First-principles data

formula  system  theory  remark  thermochemical threshold energy at 0 K [eV]
gas-phase electron-impact dissociative ionization CF₃CH₂OH + e⁻ → CH₂OH⁺ + CF₃ + 2e⁻  parent molecule: 2,2,2-trifluoroethanol  CCSD(T)//ωB97X-D3(BJ)  -  11.62
gas-phase dissociative ionization e⁻ + InCl(NEtMe) → In(NEtMe) + Cl⁺ + 2 e⁻  -  PBE0-D3(BJ)//ωB97X-D3(BJ)  not checked against measurements  15.50
gas-phase dissociative ionization e⁻ + GaH3(SMe2) → GaH2(SMe2)⁺ + H + 2 e⁻  -  r²SCAN-D4//ωB97X-D3(BJ)  not checked against measurements  9.02
the gas-phase dissociative ionization e⁻ + IrCl3 → IrCl2 + Cl⁺ + 2 e⁻  -  r²SCAN-D4//ωB97X-D3(BJ)  not checked against measurements  15.76